## substrate-free Hf0.5Zr0.5O2 film with a thickness of 6 cation layers, cut parallel to the (001) plane of the polar Pca21 crystal, polar axis c, Hf and Zr in alternate planes, at -1.5% biaxial strain, with 1 × (OH⁻ added on the positive face and H⁺ added on the negative face) per 26 Å² cell
r²SCAN+rVV10 results
remark: not checked against measurements; sensitive to the arrangement of H; the k-mesh can miss a band edge
ionisation energy (polarization's positive face): 6.26 eV
ionisation energy (polarization's negative face): 6.70 eV
electron affinity (polarization's positive face): 2.75 eV
electron affinity (polarization's negative face): 3.19 eV
computed band gap (counting any surface states): 3.51 eV

## the gas-phase reaction Mo(MeCp)(CO)2(NO) + Si(OH)4 → Mo(OSi(OH)3)(CO)2(NO) + MeCpH, second reactant: a molecular model of a silanol, in a model with no Si-H; surface modeled: silica; MeCpH: 1-methylcyclopentadiene
ωB97M-V//ωB97X-D3(BJ) results
remark: another of the model's groups binds in the highest saddle, which may lie too low
Eckart tunneling factor at the highest transition state (100 °C): 1
Eckart tunneling factor at the highest transition state (200 °C): 1
Eckart tunneling factor at the highest transition state (300 °C): 1
Eckart tunneling factor at the highest transition state (400 °C): 1

## the reaction Al(CH3)3* + RhCl3* → Al(CH3)3Cl* + RhCl2* on Al/Rh-terminated RhAl(110)
harmonic transition-state theory on RPBE//rev-vdW-DF2 results
remark: a pose with a barely broken bond is lower; close to its periodic image, so may depend on the cell's size; further bonds break past the saddle
log10 of the backward rate constant in s⁻¹ (300 °C, per site at unit coverages): 5.7

## TaN (P-6m2), WC-type structure, under a constant hydrostatic pressure of 8 GPa, in tension along [0001], other stresses relaxed, stress and strain counted from the hydrostatic state
RPBE results
remark: not checked against measurements; in r2SCAN an instability sets in before the peak
ideal tensile strength (first peak of the true stress): 115.6 GPa
engineering tensile strain at the peak stress: 32.5 %

## Si0.5Ge0.5(100)-(2×1) surface, each dimer atom capped by one H, etch step (*Ge)(*GeH)(*Si)SiH + H2O(g) + H2O(g) → (*Ge)(*GeH)(*Si)Si(OH) + H2(g) + H2O(g) (H2O replacing H, with a second H2O as the proton's relay), at a site where one Si atom starts bonded to H at 1.49, Si at 2.36, Ge at 2.40, Ge at 2.45 Å, 1.22 nm² cell
transition-state theory on ωB97M-V//r²SCAN+rVV10 results
remark: r2SCAN+rVV10 missed its lab check on barriers; one random arrangement of the alloy
log10 of the rate constant of crossing the barrier in s⁻¹ (from the adsorbed state, 25 °C): -12.5
log10 of the rate constant of crossing the barrier in s⁻¹ (from the adsorbed state, 250 °C): -2.9
log10 of the rate constant of crossing the barrier in s⁻¹ (from the adsorbed state, 600 °C): 2.1

## Si3N4/GaN(1-100) interface, N atom (bonded to 3 Si at 1.72 to 1.80 Å; 1.1 Å into the amorphous Si3N4 from the interface) in a stack
hybrid DFT (HSE06) results
remark: one small model of the interface
intrinsic-atomic-orbital (IAO) charge of N (ground state): -1.13 e

## GaAs (F-43m) with Mg on 3.12% of the Ga sites (6.9×10²⁰ cm⁻³), periodic array of neutral dopants, at the undoped r2SCAN lattice, no spin-orbit coupling
DFT (r2SCAN) results
remark: not checked against measurements
computed band gap of the undoped host: 0.926 eV

## HCOOH* → HCO* + OH* on CH2CHCH2-precovered Rh(111) (3.0 CH2CHCH2/nm²), 1.01 nm² cell
rev-vdW-DF2 results
C-O distance in the transition state (breaking bond): 2.01 Å
magnitude of the transition state's imaginary frequency (rigid slab): 223 cm-1
net Bader charge on the adsorbate in the transition state: -0.66 e
zero-point correction to the forward barrier: -0.04 eV